- Pb3CoNb2O9 (Cm): PBE+U lattice constant a 5.762 Å, lattice constant b 17.32 Å, lattice constant c 4.265 Å, β of the conventional cell 90.50 °
- tetragonal V<sub>2</sub>O<sub>5</sub> (vanadium pentoxide) (I4/mmm), 1.5 GPa: PBE density of states within about 0.2 eV of the Fermi level 0.307 states/eV per atom
- simple cubic germanium: PBE+D3(BJ) (remark: doubtful) mean Fermi velocity 14.20 10⁵ m/s
- monoclinic Ag<sub>4</sub>NaBr<sub>5</sub> (C2/m), +2.4% biaxial (001) strain at constant perpendicular cell length: PBE energy relative to the unstrained cell 5.758 meV/atom, mean in-plane stress, positive in tension 1.488 GPa
- Ca5Cl2Br8 (P4/n), on the lattice of Sr5Cl2Br8: PET-OMAD-S (machine-learned potential) elastic constant C44 7.45 GPa, Poisson's ratio (Hill average) 0.276, longitudinal speed of sound in a polycrystal 2.889 km/s, transverse speed of sound in a polycrystal 1.607 km/s, elastic Debye temperature 171.8 K
- Zr3CN2 (P-3m1), +1.5% biaxial strain in the (11-20) plane: PET-OMat-S (machine-learned potential) energy relative to the unstrained cell 7.764 meV/atom, mean in-plane stress, positive in tension 6.580 GPa
- orthorhombic Cd<sub>3</sub>Mg<sub>5</sub>S<sub>8</sub> (P222): PBEsol energy of formation -1.12 eV per atom
- tetragonal TaNbC<sub>2</sub> (P4/mmm): PBE elastic constant C13 129.4 GPa, elastic constant C33 684.2 GPa, elastic constant C44 172.2 GPa, Poisson's ratio (Hill average) 0.222, longitudinal speed of sound in a polycrystal 7.381 km/s, transverse speed of sound in a polycrystal 4.415 km/s
- orthorhombic ZrP<sub>2</sub> (zirconium diphosphide) (Pnma), +3% axial strain in the [010] direction: RPBE calculated band gap 0.00 eV
- c-silicon: GW (G₀W₀@PBE) calculated smallest direct gap 3.180 eV [lab value: smallest direct gap = 3.4 eV (diamond, approximate)]
- cubic Ga<sub>3</sub>AlP<sub>4</sub> (P-43m), -1.5% equibiaxial strain in (001): GFN1-xTB (tight binding) energy relative to the unstrained cell 3.402 meV/atom, mean in-plane stress, positive in tension -1.678 GPa
- trigonal Zn<sub>3</sub>Cd<sub>3</sub>S<sub>5</sub>Se (P3m1): MACE-MPA-0 (machine-learned potential) energy of formation -0.69 eV per atom
- tetragonal NbTiSr<sub>2</sub>O<sub>6</sub> (P4/mmm), +0.8% axial strain in the [110] direction: PET-MAD-S 1.6 (machine-learned potential) volume 12.6 Å³ per atom
- tetragonal Hg<sub>4</sub>MgS<sub>5</sub> (I-4): PET-MAD-S 1.6 (machine-learned potential) lowest optical phonon at the zone centre (negative if imaginary) 23.77 cm⁻¹
- rhombohedral NiCoVSi<sub>3</sub> (R3m): LDA density of states within about 0.4 eV of the Fermi level 0.573 states/eV per atom
- HAlO<sub>2</sub>, sheet, +1.2% in-plane uniaxial strain perpendicular to the shortest lattice vector: revPBE calculated smallest direct gap 4.771 eV